Calculated properties

| Compound | Symmetry | System | Theory | Change of the cell's net moment with one P atom added [μB] |
|---|---|---|---|---|
| ZrNbC<sub>2</sub> | R-3m, rhombohedral | interstitial P atom (P<sub>i</sub>) | r2SCAN meta-GGA | 0.00 |
| Sc<sub>4</sub>ZrN<sub>5</sub> | Immm, orthorhombic | interstitial P atom (P<sub>i</sub>) | r2SCAN meta-GGA | 0.00 |